ScAlTiO5 (space group Pnma), (100) surface | r²SCAN | surface formation energy 1.1 J/m²
Ba2AgAsSe (space group P63/mmc), (10-13) surface | r²SCAN+rVV10 | surface formation energy 0.8 J/m²